We ran r2SCAN+U on UAg$_2$TlCl$_8$ (space group P$\bar{1}$) and found that its m$_e$* is 19.00 m_0.

We ran r²SCAN on CuGaAlO4 (space group P4122) and found that its m$_e$* is 16.00 m_0.

We ran r2SCAN+rVV10 on C$_{12}$H$_{38}$B$_4$N$_2$O$_6$ (space group P$\bar{1}$) and found that its m$_e$* is 1.80 m_0.

When CoOs(NH$_3$)$_6$(SCN)$_6$ (space group P$\bar{1}$) is calculated with r2SCAN+rVV10, the m$_e$* is 47.00 m_0.

When TcIn$_3$Na$_3$O$_8$ (space group R$\bar{3}$m) is calculated with r²SCAN, the m$_e$* is 0.52 m_0.

We ran r²SCAN on Ba$_6$Si$_2$O (space group P2$_1$/c) and found that its m$_e$* is 0.76 m_0.

We ran r2SCAN+rVV10 on ordered Cd$_{0.75}$Zn$_{0.25}$Se (space group P$\bar{4}$3m) and found that its m$_e$* is 0.11 m_0.

When LaAsO$_4$ (space group I4$_1$/a) is calculated with r²SCAN, the m$_e$* is 1.10 m_0.